DFT results

When the (110) surface of Al8SbAs7 in F-43m (ending in Al4As4 over Al4SbAs3, from the bulk band edges) is calculated with HSE06, the ionization potential is 5.53 eV. When a (001) slab of Tl3SbS4 in P-1, #2 (outermost layer Tl, subsurface S, from the bulk band edges) is calculated with HSE06, the ionization potential is 5.28 eV.